tetragonal K<sub>2</sub>SrTc<sub>2</sub>O<sub>5</sub>F<sub>2</sub> [I4/mmm] / r2SCAN / density 4.81 g cm⁻³ / energy relative to competing phases 22 meV per atom / atomisation energy per atom 5.05 eV atom⁻¹
orthorhombic ordered Mg<sub>0.25</sub>Zn<sub>0.75</sub>S [Pmc2<sub>1</sub>] / r2SCAN / density 3.42 g cm⁻³ / energy relative to competing phases 178 meV per atom / atomisation energy per atom 3.22 eV atom⁻¹
orthorhombic LiGdHfO<sub>4</sub> [Pnma] / r2SCAN+rVV10 / density 7.51 g cm⁻³ / energy relative to competing phases 11 meV per atom / atomisation energy per atom 6.91 eV atom⁻¹
tetragonal ordered Mg<sub>0.5</sub>Zn<sub>0.5</sub>S [I-42d] / r2SCAN+rVV10 / V/N 20.9 Å3/atom
Mg5N2Te2 [Imma] / r2SCAN+rVV10 / net magnetization 0.00 μB/atom
AgSbTe [P2/c] / r2SCAN+rVV10 / V/N 30.5 Å3/atom
tetragonal Mn<sub>2</sub>N [I4<sub>1</sub>/amd] / r2SCAN / V/N 11.6 Å3/atom
tetragonal YNi<sub>2</sub>F<sub>7</sub> [I4<sub>1</sub>22] / r2SCAN+U / computed band gap 4.35 eV
Ni12Ga7GeAs4 [P1], (101) surface, no spin / r2SCAN / specific surface energy 1.45 J/m²
KMn4As3 [P4/mmm] / r2SCAN+rVV10 / maximum on-site magnetic moment 3.93 μB / saturation magnetic polarisation J<sub>s</sub> 0.00 T / ferromagnetic stabilization energy relative to the lowest competing magnetic order -387.7 meV per magnetic atom
tetragonal TlCd<sub>2</sub>AuS<sub>4</sub> [I4/m] / r2SCAN / net magnetization 0.00 μB/atom
triclinic SbSiSe<sub>4</sub> [P-1] / r2SCAN+rVV10 / E<sub>f</sub> -0.33 eV atom⁻¹
orthorhombic Fe<sub>2</sub>Ni<sub>2</sub>Ir [Pmmm] / r2SCAN / net magnetization 0.98 μB/atom
tetragonal Ba<sub>2</sub>Ca<sub>2</sub>Sb<sub>2</sub>O [I4/mmm] / HSE06 / computed smallest direct band-gap energy E<sub>g</sub>,dir 0.99 eV
trigonal NiZrSnO<sub>6</sub> [P321] / r2SCAN+U+rVV10 / V/N 11.0 Å3/atom
monoclinic ZrO<sub>2</sub> [P2<sub>1</sub>/m] / r2SCAN / E<sub>f</sub> -3.72 eV atom⁻¹; vs observed: ZrO2 (phase not stated): formation enthalpy -1097 kJ/mol (298 K)
monoclinic Nb<sub>2</sub>V<sub>4</sub>O<sub>9</sub> [Cc] / r2SCAN / E(trial's own order) − E(lowest order found, collinear or not) 12.0 meV per magnetic atom / energy lowering due to spin noncollinearity with the structure frozen 6.1 meV per magnetic atom / angle between the nearest non-collinear spins 167 deg / noncollinear (NCL) energy gain ΔE vs. the lowest collinear (CL) state 12.0 meV per magnetic atom / noncoplanar stabilization energy relative to the most stable coplanar or collinear spin configuration 0.0 meV per magnetic atom / E<sub>FM</sub> − E<sub>min</sub> (minimum over collinear and non-collinear orders) 246 meV per magnetic atom
(211) tetragonal ScNi<sub>4</sub>Si<sub>2</sub> surface [P4<sub>2</sub>/mnm], without spin polarization / r2SCAN / specific surface energy 1.97 J/m²
Sr2VO4F [Pc] / r2SCAN / density 4.13 g cm⁻³ / energy relative to competing phases 56 meV per atom / atomisation energy per atom 5.86 eV atom⁻¹
orthorhombic Pt<sub>2</sub>TiGe [Pnma] / r2SCAN / density 13.26 g cm⁻³ / energy relative to competing phases 179 meV per atom / atomisation energy per atom 5.67 eV atom⁻¹ / DOS at the Fermi level 0.49 per eV per atom
(101) monoclinic SbO<sub>2</sub> surface [C2] / r2SCAN (remark: perhaps lowered by a distortion) / specific surface energy 0.70 J/m²
orthorhombic Pd<sub>3</sub>InAs<sub>3</sub> [Cmc2<sub>1</sub>] / r2SCAN+rVV10 / density 8.53 g cm⁻³ / energy relative to competing phases 71 meV per atom / DOS at the Fermi level 0.30 per eV per atom
orthorhombic CuGaP [Imm2] / r2SCAN+rVV10 / density 5.34 g cm⁻³ / energy relative to competing phases 70 meV per atom / atomisation energy per atom 3.84 eV atom⁻¹ / DOS at the Fermi level 0.18 per eV per atom
(100) cubic V<sub>3</sub>Mn<sub>3</sub>C surface [Fd-3m] / r2SCAN / specific surface energy 2.77 J/m²
triclinic LiCrB<sub>2</sub>O<sub>5</sub>(OH) [P-1] / r2SCAN+U / shear modulus G 93 GPa / elastic modulus 225 GPa
monoclinic NiBBi [C2/c] / r2SCAN+rVV10 / density 9.62 g cm⁻³ / energy relative to competing phases 89 meV per atom / atomisation energy per atom 4.67 eV atom⁻¹ / DOS at the Fermi level 0.38 per eV per atom
tetragonal ordered Mg<sub>0.5</sub>Zn<sub>0.5</sub>Te [I-42d] / HSE06 / computed band gap 2.72 eV
monoclinic Co<sub>2</sub>NbMoS<sub>6</sub> [C2/m] / r2SCAN+rVV10 / E<sub>f</sub> -0.86 eV atom⁻¹
Lu2HSe [P4/nmm] / r2SCAN / V/N 19.0 Å3/atom
cubic Cu<sub>6</sub>FeO<sub>8</sub> [Fm-3m] / r2SCAN / maximum on-site magnetic moment 3.98 μB / saturation magnetic polarisation J<sub>s</sub> 0.25 T / magnitude of the spin polarisation P at the Fermi energy 16 % / ferromagnetic stabilization energy relative to the lowest competing magnetic order 34 meV per magnetic atom
trigonal ordered Mg<sub>0.5</sub>Zn<sub>0.5</sub>Be<sub>2</sub>N<sub>2</sub> [P-3m1] / r2SCAN / V/N 7.6 Å3/atom
triclinic Fe<sub>2</sub>AlVO<sub>6</sub> [P1] / r2SCAN+U / bulk modulus 195 GPa